First-principles data

| formula | symmetry | method | mean atomic volume [Å³ per atom] |
|---|---|---|---|
| ordered CdS₀.₂₅Se₀.₂₅Te₀.₅ | Pmmm | GGA-PBEsol | 24.2 |
| TiTa4Mn5 | P4/mmm | PET-OMat-S (machine-learned potential) | 14.1 |
| MoCoGe | Pnma | r²SCAN | 13.2 |
| ordered FrBr₀.₈I₀.₂ | Immm | r2SCAN+D3(BJ) | 52.9 |